{"compound": "monoclinic Ge5Si3", "space_group": "Cm", "system": "-4.5% (001) biaxial strain", "method": "PET-OMAD-S (machine-learned potential)", "cell volume per atom [Å3/atom]": 20.3}